{"compound": "SiH2Cl2* dissociation into SiHCl2* and H* on Si-terminated Mo3Si(110) with 7.4 preadsorbed Br atoms per nm²", "system": "slab cell with a surface area of 1.35 nm²", "method": "harmonic transition-state theory on r²SCAN+rVV10//rev-vdW-DF2", "remark": "the same calculation in rev-vdW-DF2 missed its lab check on clean surfaces' barriers; an adsorbed state may be short-lived; the saddle has no imaginary mode on a rigid slab; the layer rearranges into a higher form than its reference, and a lower one may exist", "log10 of the reverse rate constant in s⁻¹ at 300 °C, per site at unit coverages": 11.4}